* diamond-cubic Ge, N–Al complex (N_Ge–Al_Ge), at the measured lattice, charge -1, spin 1/2, about Cs symmetry, nucleus: Ge with 3 Ge at 2.45 to 2.46 Å, with the most spin: HSE06 (remark: this charge is never the stable one; the isotropic part lacks core polarization) isotropic ⁷³Ge hyperfine constant -200 MHz, ⁷³Ge axial hyperfine parameter b (defined by A∥ = a + 2b) -19.5 MHz
* the gas-phase protolysis MoH2(EtCp)2 + N2H4 → MoH(NH2NH)(EtCp)2 + H2: transition-state theory with Eckart tunneling on ωB97M-V//ωB97X-D3(BJ) (remark: this method missed its lab check on rates) log10 k at 100 °C (high-pressure limit, k in cm³ molecule⁻¹ s⁻¹) -49.8, log10 k at 200 °C (high-pressure limit, k in cm³ molecule⁻¹ s⁻¹) -42.5, log10 k at 300 °C (high-pressure limit, k in cm³ molecule⁻¹ s⁻¹) -37.6, log10 k at 400 °C (high-pressure limit, k in cm³ molecule⁻¹ s⁻¹) -34.2
* HfSiO4 with an amorphous structure, reaction Si-O + CH3OH → Si-OCH3 + H-O of one molecule with one Si-O bond, at one 1.62 Å bond picked as typical, with the attacked Si bonded to 4 O, and the leaving O to 2 Si at an angle of 133° to the bond: r2SCAN+rVV10 (remark: a learned potential made the glass; other bonds change too) ZPVE contribution to the reaction energy ΔEr (w.r.t. the gas-phase reactant and guest-free glass) 0.11 eV
* SiO2(101) (α-cristobalite, 4.9 single silanols/nm²), reaction O-Ti(C5H5)(NMe2)2* + NH3 → O-Ti(C5H5)(NH2)(NMe2)* + HNMe2 (co-reactant's ligand exchange; following O-H* + TiCp(NMe2)3 → O-Ti(C5H5)(NMe2)2* + HNMe2; the grafted Ti is bonded to one O of the surface), 1.63 nm² cell: HSE06-D3(BJ)//r2SCAN+rVV10 with a ωB97M-V cluster correction (remark: r2SCAN+rVV10 missed its lab check on barriers; a higher saddle may lie on the way) E(TS) − E(adsorbed reactants) 1.06 eV, E(TS) − E(separated reactants) 0.31 eV, Ea,rev from an intermediate 0.45 eV, overall energy barrier including desorption (largest rise from any state to a subsequent one) 1.06 eV
* In-Zn-O in the amorphous phase (In:Zn at. ratio 2:1), In atom (neighbours O at 2.09, 2.16, 2.19, 2.23 and 2.32 Å; H at 1.87 Å; nearest metal In at 3.00 Å; 1.87 Å from the defect) at interstitial H (charge -1; as H on metal; nearest metals In at 1.9 Å, In at 1.9 Å, In at 2.5 Å, In at 3.1 Å and In at 3.4 Å): r2SCAN (remark: not checked against measurements; a learned potential made the glass; the structure isn't a minimum in HSE06; usually not the lowest form at this charge; includes a lasting rearrangement of the glass; without the cell's charged background, about 0.2 eV higher per unit of positive charge; with the core hole its sign may differ) initial-state In 1s binding energy relative to the average for indium in the defect-free film 0.07 eV, initial-state In 1s core-level shift (CLS) from the same atom's binding energy in the pristine structure -0.04 eV
* ferroelectric orthorhombic HfO2, Co on the Hf site: r2SCAN (remark: this charge state isn't settled) on-site magnetic moment of Co in the +2 charge state, integrated over the PAW sphere 0.83 μB, on-site magnetic moment of Co in the +1 charge state, integrated over the PAW sphere 1.30 μB, on-site magnetic moment of Co in the -1 charge state, integrated over the PAW sphere 3.03 μB, on-site magnetic moment of Co in the -2 charge state, integrated over the PAW sphere 2.69 μB, on-site magnetic moment of Co in the -3 charge state, integrated over the PAW sphere 1.98 μB
* wurtzite GaN (space group P63mc), Li on Ga's site next to interstitial F, charge -2, spin 1/2, about Cs symmetry, nucleus: N with 4 Ga at 1.93 to 1.97 Å, 2.76 Å from the atom with the most spin: HSE06 ¹⁴N principal hyperfine coupling constant (smallest in magnitude) 9.56 MHz, intermediate-magnitude principal value of the ¹⁴N hyperfine tensor 9.65 MHz, largest-magnitude principal component of the nitrogen-14 hyperfine interaction 20.4 MHz, core-polarization contribution to the ¹⁴N isotropic hyperfine coupling constant -3.39 MHz
* cubic Sc2O3 (space group Ia-3), Al on Sc's site next to Zr on Sc's site, charge +1, on the Sc site with 6 O at 2.12 Å and the Sc site with 6 O at 2.08 to 2.16 Å, atom: O with 1 Al at 2.01 Å, 1 Zr at 2.08 Å and 2 Sc at 2.20 Å, 2.0 Å from the defect: r2SCAN ΔSCF (remark: such values missed their lab check) change in oxygen 1s binding energy from its perfect-crystal value 0.55 eV, initial-state term of ΔEB(O 1s) (defective minus perfect crystal) 0.45 eV, final-state term of the O 1s CLS (referenced to the defect-free bulk) 0.10 eV
* β-Ga2O3 (space group C2/m), O–In complex (O_i–In_Ga), charge -1, spin 1/2, on the Ga site with 6 O at a mean 2.00 Å, about C1 symmetry, nucleus: O with 2 Ga at 2.02 to 2.10 Å, 2 O at 2.15 to 2.16 Å and 1 In at 2.29 Å, part of the defect and with the most spin: r2SCAN on HSE06 geometries (remark: this charge is never the stable one) ¹⁷O quadrupolar coupling constant CQ -8.86 MHz, Voronoi atomic spin population ρ 0.627 electrons
* Rh(acac)(CO)2 adsorbed on Rh(111) precovered with 3.8 CO per nm², 1.57 nm² cell, acac: acetylacetonate: rev-vdW-DF2 (remark: this method missed its lab check on clean surfaces) adsorption energy ΔE_ads (exothermic negative) -3.50 eV, change in adsorption energy relative to the clean surface (positive = weaker binding) -0.23 eV
* beta-Si3N4 (space group P63/m), Ti on Si's site next to a vacancy of N, in its lowest form at each charge: HSE06 (remark: not checked against measurements) trace of the relaxation volume tensor for q = +1, EF at the VBM 0.5 Å³, relaxation volume of the defect with charge +1, electron chemical potential at the CBM 2.7 Å³, strain derivative of the defect formation energy, dE_f/dε, for biaxial tension in the (001) plane, q = +1, EF at the VBM 9 meV/%, dE_f/dε for uniaxial stress ∥ [100] (ε > 0 in tension, q = +1, EF = E_VBM, min. over orientations) -62 meV/%, maximum strain derivative of the defect formation energy over orientations, uniaxial tension along [100], charge state +1, Fermi level at the VBM 58 meV/%
* wurtzite ZnO (space group P63mc), S on O's site next to a vacancy of Zn, charge 0, Cs symmetry, local vibrational mode: the 2nd highest of 4 found about its light atoms, mostly of atoms other than the defect's S, in a phonon gap: RPBE at r2SCAN's lattice (remark: its lab check passed, but had no case like this) vibrational frequency in the harmonic approximation 371 1/cm